Simulation summary

HSE06 predicts that Zr-doped polar orthorhombic (Pca2_1) HfO2 with Zr on 75% of cation sites, the dopants filling adjacent cation planes normal to the polar phase's c axis in turn (stress-free, Zr24Hf8O64 cell) (remark: not checked against measurements) has a K_VRH of 213 GPa and a Hill-averaged shear modulus of 112 GPa.
r2SCAN gives Pca2_1 Hf0.5Zr0.5O2:La with 6.25% La on the cation sublattice and 1.56% compensating plus 3.12% uncompensated V_O on the O sublattice (stress-free, one quasi-random Hf15Zr15La2O61 cell) (remark: not checked against measurements) a K_VRH of 193 GPa and a Hill-averaged shear modulus of 98 GPa.
HSE06 gives Ti-substituted Pca2₁ HfO2, 12.5% of cation sites (stress-free, one quasi-random Hf28Ti4O64 cell) (remark: not checked against measurements) a K_VRH of 137 GPa and a Hill-averaged shear modulus of 99 GPa.
r2SCAN+rVV10 predicts that P42/nmc HfO2 containing 6.25 cation% Y, 6.25 cation% Gd and compensating vacancies on 3.12% of O sites (stress-free, one quasi-random Hf28Y2Gd2O62 cell) (remark: not checked against measurements; the tetragonal cell is distorted, and is tetragonal only on average) has a K_VRH of 216 GPa and a Hill-averaged shear modulus of 71 GPa.
PBEsol predicts that polar orthorhombic (Pca21) HfO2 with Ba on 9.38% of the cation sites and compensating vacancies on 4.69% of the O sites (stress-free, one quasi-random Hf29Ba3O61 cell) (remark: not checked against measurements; a more distorted form of the stress-free polar phase is lower) has a K_VRH of 166 GPa and a Hill-averaged shear modulus of 86 GPa.
r2SCAN predicts that polar orthorhombic (Pca21) ZrO2 with Ge on 6.25% of the cation sites, with the dopants filling adjacent cation planes in turn, normal to the polar phase's c axis (stress-free, Zr30Ge2O64 cell) (remark: not checked against measurements; uncertain, as one strain is very soft) has a K_VRH of 188 GPa and a Hill-averaged shear modulus of 76 GPa.
r2SCAN+rVV10 gives ZrO2 in the tetragonal P42/nmc structure with Sb replacing 18.8% of the cations, charge-balanced by vacancies on 4.69% of the O sites (stress-free, one quasi-random Zr26Sb6O61 cell) (remark: not checked against measurements; the tetragonal cell is distorted, and is tetragonal only on average) a K_VRH of 163 GPa and a Hill-averaged shear modulus of 64 GPa.
r2SCAN+rVV10 gives monoclinic (P21/c) ZrO2 with Tb on 6.25% of the cation sites and compensating vacancies on 1.56% of the O sites (stress-free, one quasi-random Zr30Tb2O63 cell) (remark: not checked against measurements) a K_VRH of 179 GPa and a Hill-averaged shear modulus of 86 GPa.
PBEsol predicts that the polar Pca2₁ phase of ZrO2 with 12.5 cat.% Al and compensating vacancies on 3.12% of O sites, the Al filling adjacent cation planes perpendicular to b in turn (stress-free, Zr28Al4O62 cell) (remark: not checked against measurements; the polar phase is strongly distorted) has a K_VRH of 189 GPa and a Hill-averaged shear modulus of 74 GPa.
HSE06 gives polar orthorhombic (Pca21) ZrO2 with La on 12.5% of the cation sites, Ti on 6.25% of the cation sites and compensating vacancies on 3.12% of the O sites (stress-free, one quasi-random Zr26La4Ti2O62 cell) (remark: not checked against measurements; the polar phase is strongly distorted) a K_VRH of 170 GPa and a Hill-averaged shear modulus of 62 GPa.
r2SCAN+rVV10 predicts that Y,W-codoped polar orthorhombic ZrO2 (Pca2₁) with 12.5% Y and 6.25% W on the cation sites (stress-free, one quasi-random Zr26Y4W2O64 cell) (remark: not checked against measurements) has a K_VRH of 185 GPa and a Hill-averaged shear modulus of 96 GPa.
LDA gives polar orthorhombic (space group No. 29) HfO2 co-substituted with Gd (12.5% of cation sites) and Ge (6.25% of cation sites) plus compensating O-site vacancies (3.12% of O sites) (stress-free, one quasi-random Hf26Gd4Ge2O62 cell) (remark: not checked against measurements) a K_VRH of 191 GPa and a Hill-averaged shear modulus of 80 GPa.
r2SCAN+rVV10 predicts that HfO2:Zr in the polar orthorhombic phase at 25% cation substitution, the dopants filling adjacent (010) cation planes in turn (stress-free, Hf24Zr8O64 cell) (remark: not checked against measurements) has a K_VRH of 226 GPa and a Hill-averaged shear modulus of 119 GPa.
r2SCAN+rVV10 predicts that undoped tetragonal Hf0.5Zr0.5O2 (P42/nmc) with charge-uncompensated vacancies on 6.25% of O sites (stress-free, one quasi-random Hf16Zr16O60 cell) (remark: not checked against measurements) has a K_VRH of 188 GPa and a Hill-averaged shear modulus of 63 GPa.
r2SCAN+rVV10 gives the monoclinic P21/c phase of HfO2 with 6.25 cat.% Y, a compensating O-vacancy site fraction of 1.56% and an uncompensated one of 3.12% (stress-free, one quasi-random Hf30Y2O61 cell) (remark: not checked against measurements) a K_VRH of 171 GPa and a Hill-averaged shear modulus of 95 GPa.
LDA gives polar orthorhombic (Pca21) Hf0.5Zr0.5O2 with C on 3.12% of the cation sites (stress-free, one quasi-random Zr16Hf15CO64 cell) (remark: not checked against measurements) a K_VRH of 222 GPa and a Hill-averaged shear modulus of 107 GPa.
r2SCAN+rVV10 gives Si-doped o-ZrO2 (Pca2₁) at 12.5% of the cation sites, with the dopants layered in successive adjacent cation planes perpendicular to a (stress-free, Zr28Si4O64 cell) (remark: not checked against measurements) a K_VRH of 209 GPa and a Hill-averaged shear modulus of 93 GPa.
r2SCAN+rVV10 gives polar orthorhombic (Pca21) HfO2 with La on 3.12% of the cation sites and F on 1.56% of the anion sites (stress-free, one quasi-random Hf31LaO63F cell) (remark: not checked against measurements) a K_VRH of 223 GPa and a Hill-averaged shear modulus of 116 GPa.
r2SCAN+rVV10 gives Ca,Nb-codoped polar orthorhombic Hf0.5Zr0.5O2 (Pca2₁) with 6.25% Ca and 12.5% Nb on the cation sites (stress-free, one quasi-random Hf13Zr13Nb4Ca2O64 cell) (remark: not checked against measurements) a K_VRH of 201 GPa and a Hill-averaged shear modulus of 105 GPa.
HSE06 gives polar orthorhombic (space group No. 29) HfO2 co-substituted with La (12.5% of cation sites) and Ge (6.25% of cation sites) plus compensating O-site vacancies (3.12% of O sites) (stress-free, one quasi-random Hf26La4Ge2O62 cell) (remark: not checked against measurements; the polar phase is strongly distorted; uncertain, as one strain is very soft) a K_VRH of 151 GPa and a Hill-averaged shear modulus of 41 GPa.
r2SCAN+rVV10 gives polar orthorhombic (Pca21) HfO2 with Ba on 3.12% of the cation sites and compensating vacancies on 1.56% of the O sites (stress-free, one quasi-random Hf31BaO63 cell) (remark: not checked against measurements) a K_VRH of 211 GPa and a Hill-averaged shear modulus of 112 GPa.
r2SCAN+rVV10 gives P42/nmc HfO2 containing 6.25 cation% Al, 6.25 cation% Y and compensating vacancies on 3.12% of O sites (stress-free, one quasi-random Hf28Al2Y2O62 cell) (remark: not checked against measurements; the tetragonal cell is distorted, and is tetragonal only on average) a K_VRH of 215 GPa and a Hill-averaged shear modulus of 75 GPa.
r2SCAN+rVV10 predicts that P42/nmc Hf0.5Zr0.5O2 containing 3.12 cation% Al, 3.12 cation% Y and compensating vacancies on 1.56% of O sites (stress-free, one quasi-random Hf15Zr15AlYO63 cell) (remark: not checked against measurements; the tetragonal cell is distorted, and is tetragonal only on average) has a K_VRH of 175 GPa and a Hill-averaged shear modulus of 55 GPa.
PBEsol predicts that polar orthorhombic (space group No. 29) HfO2 co-substituted with La (6.25% of cation sites) and Y (6.25% of cation sites) plus compensating O-site vacancies (3.12% of O sites) (stress-free, one quasi-random Hf28La2Y2O62 cell) (remark: not checked against measurements) has a K_VRH of 208 GPa and a Hill-averaged shear modulus of 84 GPa.